First-principles data

At the HSE06-D3(BJ)//r²SCAN+rVV10 level, the reaction O-Sn(OMe)3* + NH3 → O-Sn(NH2)(OMe)2* + MeOH (co-reactant's ligand exchange; following O-H* + Sn(OMe)4 → O-Sn(OMe)3* + MeOH; the grafted Sn is bonded to one O and one OH of the surface) on OH-terminated α-cristobalite SiO2(101) with 4.9 OH nm⁻² as single silanols (lateral cell size 1.63 nm²) shows a calculated HOMO–LUMO gap of the thin slab before reaction (including surface states) of 5.06 eV, a pre-reaction HOMO level of the slab relative to E_vac of -7.56 eV, an energy of the slab's lowest unoccupied state relative to the vacuum level before reaction of -2.49 eV, a calculated transition-state bandgap of the thin slab with surface states included of 5.52 eV, a calculated energy gap of the reacted thin slab including surface states once any gaseous product has left of 5.66 eV and a slab HOMO energy vs. vacuum after reaction (any gas-phase product removed) of -7.76 eV.